Calculated properties

| Crystal | Symmetry | Theory | Result |
|---|---|---|---|
| Au5AgSb6 | C2/m | r²SCAN | colour CIELAB (L*) 89; colour CIELAB (a*) 4; colour CIELAB (b*) -2; colour CIELAB (C*) 4 |
| C6H4N2O10Zn | C2/c | r2SCAN+rVV10 | electron mass (at 3° from c) 16 m_e; electron mass (along b) 22 m_e |